When MgZn2S3 (space group I-4m2) (on the lattice of CdZn2S3) is calculated with revPBE, the theoretical minimum direct energy gap is 2.505 eV. We ran PBE0 on RuSe2 (space group Pnnm) (remark: doubtful: the step to a band edge, which was taken from another method's bands, may not hold here) and found that its theoretical minimum direct energy gap is 2.559 eV. When zinc-blende InP ((111)-plane biaxial strain: +0.75%) is calculated with HSE06@PBE, the theoretical minimum direct energy gap is 1.228 eV. Experimentally, unstrained InP (cubic (-43m), F-43m) has a band gap of 1.35 eV. When wurtzite SiC (under uniaxial strain of +2.4% in the [0001] direction, other dimensions fixed) is calculated with GFN1-xTB (tight binding), the theoretical minimum direct energy gap is 4.059 eV. When unstrained SiC (3C, F-43m) is measured, the smallest direct gap is 6.0 eV (298 K). When wurtzite Si0.5Ge0.5 ((0001)-plane biaxial strain: +1.2%) is calculated with HSE, the theoretical minimum direct energy gap is 0.905 eV. When CuAu-ordered Ga0.5Al0.5N ((001)-plane biaxial strain: +1%) is calculated with r²SCAN+rVV10, the theoretical minimum direct energy gap is 3.322 eV. When LiBGeS4 (space group I-4) is calculated with HSE06@PBE, the theoretical minimum direct energy gap is 4.058 eV. We ran HSE06@PBE on BGaP2 (space group P-4m2) and found that its theoretical minimum direct energy gap is 1.442 eV.